## IrPb2 (No. 225)
mBEEF results
volume: 23.6 Å³/atom

## RuWO4 (No. 113), superlattice with 2/2 periodicity
DFT (PBEsol) results
volume: 10.7 Å³/atom

## CeAuSi (No. 186)
MACE-MPA-0 (machine-learned potential) results
volume: 22.0 Å³/atom

## CoNi3Al2 (Cm)
EAM (force field) results
remark: doubtful: it relaxed to a cell whose proportions differ from the given one's by over 8%
volume: 12.6 Å³/atom